Simulation summary

SC16 gallium(III) arsenide, beryllium replacing gallium, 1 out of 32 by r²SCAN+SOC (remark: doubtful: it includes the strain energy of another functional's geometry) -> energy of substitution 0.54 eV
rhombohedral SrGa2B2O7 [R32, rhombohedral], aluminum replacing boron, 1 out of 8 by HSE06 -> energy of substitution 0.56 eV
rhombohedral Ga3AlP2Sb2 [R3m, rhombohedral], cadmium replacing gallium (site 1 of 3), 1 out of 12 by PET-OMAD-S (machine-learned potential) -> energy of substitution 0.44 eV
hexagonal LiO [P63/mmc], Ag substituting for Li (site 2 of 2), 1 in 16 by PET-OMat-S+D3(BJ) (machine-learned potential) -> energy of substitution 6.02 eV
monoclinic MgCd2HgTe4 (magnesium cadmium mercury telluride) [Pm, monoclinic], chlorine replacing tellurium (next to 1 Cd, 2 Hg and 1 Mg), 1 out of 16 by AM05 (remark: doubtful: it includes the strain energy of another functional's geometry) -> energy of substitution -0.13 eV
hexagonal zinc telluride (ZnTe) [P6_422, hexagonal], tin replacing zinc, 1 out of 12 by HSE06 -> energy of substitution 1.26 eV
triclinic MoSCl3 [P-1, triclinic], oxygen replacing chlorine (site 2 of 3), 1 out of 24 by rVV10 -> energy of substitution -0.73 eV
ZnSiSb2 [I-42d], As substituting for Sb, 1 in 32 by PET-MAD-S 1.6 (machine-learned potential) -> energy of substitution -0.30 eV
orthorhombic Au7ZnIn2Sb2 (gold zinc indium antimonide) [Fmmm, orthorhombic], platinum replacing gold (6-fold site), 1 out of 14 by PBEsol (remark: doubtful: it relaxed to a cell whose proportions differ from the given one's by over 8%) -> energy of substitution -0.61 eV
cubic Rb2NaHgF6 (rubidium sodium mercury fluoride) [Fm-3m, cubic], silver replacing mercury, 1 out of 4 by HSE06 (remark: doubtful: it includes the strain energy of another functional's geometry) -> energy of substitution 0.24 eV
tetragonal BaMnNiP2 (barium manganese nickel phosphide) [I-4m2, tetragonal], cadmium replacing manganese, 1 out of 5 by PBEsol -> energy of substitution 2.15 eV
shcherbinaite (vanadia), lithium replacing vanadium, 1 out of 8 by N12 (remark: doubtful: it includes the strain energy of another functional's geometry) -> energy of substitution 5.70 eV